Al3B2P5 (space group Cm), S dopant on a P site (next to 1 Al and 3 B), 1 in every 15 substituted by LAK (remark: doubtful) => net μ_spin per cell 1 μ_B
zinc-blende SiGe (space group F-43m) by MACE-MPA-0 (machine-learned potential) => mean atomic volume 22 Å³ per atom
TiNbAl4 (space group Amm2) by PET-OMat-S (machine-learned potential) => mean atomic volume 16 Å³ per atom
Sc2Se2Te (space group R3m), sheet, 2 layers by LDA (remark: doubtful) => ionization potential (IP) 5.7 eV
ordered Ge0.125Si0.875 (space group P3m1), neutral Si self-interstitial, cell size N_atoms = 32 by PBEsol => displacement d_max of the most displaced host atom 0.167 Å
β-Si3N4(0001) surface (space group P6_3/m), slab thickness = 5.8 Å by PET-OMAD-S (machine-learned potential) => E_surf 2.7 J/m^2; vs experiment: Si3N4 (phase not stated): mean surface energy 1.8 J/m² (clean powder)
CsK3Hg4Sb4 (space group P2/m) by PBE => calculated energy gap between occupied and unoccupied states 0.000 eV
Sn8CuAu(010) surface (space group C222), slab thickness = 17.6 Å by PBE => E_surf 0.3 J/m^2
ordered Hf0.5Zr0.5O2 (space group P2_1/m), neutral H interstitial defect, cell size N_atoms = 24 by PBEsol => displacement d_max of the most displaced host atom 0.502 Å
CuI (space group P4/nmm), sheet, 5L by PBEsol+D3(BJ) => ionization potential (IP) 4.6 eV; vs experiment: CuI (F-43m): ionisation energy 6 eV (photoemission threshold)
Al5GaN6 (space group P31m), (10-10) surface, 14.1 Å film by PBEsol => conduction band minimum below the vacuum level 2.9 eV
P-AuBr, sheet, 4L by rev-vdW-DF2 (remark: doubtful) => m_h* (harmonic average over directions) 0.445 m0
AgYMg (space group P31m), Sr dopant on an Y site, 1 in every 9 substituted by vdW-DF2 => DOS within ~0.4 eV of E_F 0.859 states/eV per atom
IrMo (space group R-3m), neutral C interstitial defect, Ir-rich limit, 32-atom supercell by PBE (remark: doubtful: it includes the strain energy of another functional's geometry) => formation energy E_f 1.2 eV
MgZnSe2 (space group P3m1), In substituting for Zn, 1 in 9 by PET-OMat-S (machine-learned potential) => substitution energy E_sub 0.9 eV
GaLaBaO4(100) surface (space group I4mm), slab thickness = 4.0 Å by PBE => ⟨d_NN⟩ 2.157 Å, film thickness measured between the outermost atomic centers 2.863 Å, smallest interatomic separation 1.955 Å